DFT results

Q: What does r2SCAN give for hydrogen interstitial (H_i) in amorphous In-Si oxide with In:Si = 14:1 (Δμ = 0 relative to ½H2, E_F = CBM, sample 6 with 152 atoms) (remark: a learned potential made the glass; not checked against measurements)?
A: The formation energy at the most stable site (charge +1) is -1.72 eV and the formation energy at the most stable site (charge -1, counting only the hydride at -1) is 1.46 eV.

Task: estimate the HSE06 result for interstitial H in amorphous Sn-Zn oxide (Sn:Zn = 1:1) (155-atom sample no. 6, Fermi level at the conduction band minimum, against ½H2) (remark: a learned potential made the glass; not checked against measurements; includes a lasting rearrangement of the glass).
Answer: formation energy at the most stable site (charge -1, as a hydroxyl beside two trapped electrons) 0.75 eV